ErNiGe in Pnma
functional: DFT-r2SCAN
volume: 17.1 Å³ per atom